Calculated properties

| Compound | Symmetry | Case | Functional | Remark | Computed band gap [eV] | expt. |
|---|---|---|---|---|---|---|
| tetragonal Hf2IrPtCu2Al2 | P4mm, No. 99 | - | r2SCAN | - | 0.0 | - |
| orthorhombic Ba5ZnCd5 | Amm2, No. 38 | biaxial ε∥ = +1%, (001) plane | r2SCAN | - | 0.0 | - |
| tetragonal Cd4SnSe5 | I4/mmm, No. 139 | - | r2SCAN | - | 0.0 | - |
| triclinic C20H20AsF6O4S12 | P-1, No. 2 | pressure: 1 GPa | HSE06+D3(BJ) | - | 0.0 | - |
| rhombohedral lithium azide | R-3m, No. 166 | - | HSE06 | - | 4.9 | - |
| rhombohedral ordered ZnSe0.5Te0.5 | R3m, No. 160 | - | B1WC | - | 1.5 | ZnSe0.5Te0.5 (alloy, F-43m): band gap = 2.3 eV |
| rhombohedral Pb4GeS2Se3 | R-3m, No. 166 | - | HSE12s+SOC | doubtful: the gap is so narrow that the bands may be crossed or inverted | 0.1 | - |
| MgBe3Ge4P8 | C2 | -2.25% biaxial strain in the (001) plane | HSE12 | - | 1.7 | - |
| trigonal GaBP2 | P3m1, No. 156 | (11-20) biaxial strain, ε∥ = +1.6%, ε⊥ = 0 | r2SCAN | - | 0.4 | - |
| tetragonal Ti3Co5Al2 | P4/mmm, No. 123 | - | LDA+SOC | - | 0.0 | - |
| hexagonal YPtPdIn | P6_3mc, No. 186 | - | PBEsol | - | 0.0 | - |
| NaCrF6 | Fm-3m | on the lattice of NaMoF6 | BLYP | - | 0.0 | - |